## B33 NiTi (Cmcm)
r2SCAN results
crystallographic density Dx: 6.54 g/cc
formation energy with respect to competing phases: -32 meV per atom
crystal binding energy relative to isolated atoms: 5.07 eV/atom
total DOS at the Fermi energy: 0.38 per eV per atom
lab value: NiTi (phase not stated): density 6.45 g/cm³ (55-Nitinol, near-equiatomic)

## Pt6Si5 (100) surface (P21/m)
RPBE results
DFT-RPBE CO adsorption energy: -1.15 eV

## C2HfZr (110) surface (P4/mmm)
r2SCAN results
WF: 4.15 eV

## In2Mo3O12 (Pbcn)
r2SCAN results
calculated bandgap: 4.44 eV

## Ag2In2STe3 (C2)
HSE06 with spin-orbit coupling where it matters, averaged at 300 K, over all directions results
average hole effective mass (HSE06): 0.46 m0

## monoclinic NbTe2
optB86b-vdW results
enthalpy of formation: -0.46 eV/atom

## Cd4S3Se (Pmn21)
HSE06 results
calculated bandgap: 2.04 eV

## Nb2O9Sr3Zn (P-3m1)
G0W0 from r²SCAN (with r²SCAN's spin-orbit coupling added) results
calculated G0W0+SOC direct band gap: 5.08 eV
calculated ΔEg (direct minus fundamental, SOC-corrected G0W0): 0.27 eV

## Ga2SbSe (P4/mmm)
r²SCAN+rVV10 results
bulk elastic modulus: 70 GPa

## AcSn5 (P6/mmm)
r2SCAN results
cell volume per atom: 29.0 A^3/atom

## AlCuNi6 (P4/mmm)
r2SCAN results
bulk elastic modulus: 203 GPa

## Pd5SiTi (P4/mmm)
PBEsol results
enthalpy of formation: -0.72 eV/atom

## Ba2BiO6Sb (R-3)
r2SCAN results
calculated direct gap Eg^dir: 3.32 eV

## FeO3Tl (Pnma)
r²SCAN+U results
crystallographic density Dx: 8.94 g/cc
formation energy with respect to competing phases: 30 meV per atom

## N5Sc4Zr (Immm)
r2SCAN results
particle elongation (Gibbs–Wulff construction): 1
particle flatness (Wulff model): 1
⟨γ⟩_Wulff: 1.434 J/m^2
nanoparticle formation energy (size 5 nm): -2.015 eV/atom
Wadell sphericity of the Wulff polyhedron: 0.81

## Ca2Ir (I4/mcm)
r2SCAN results
net magnetic moment μ: 0.00 μ_B/atom